When cubic Lu8CNO6 (space group Fm-3m, #225) is calculated with SOGGA (remark: doubtful: it includes the strain energy of another functional's geometry), the ΔE_mix vs. Pm-3m Lu4NO3 and Pm-3m Lu4CO3 is -3.422 meV/atom.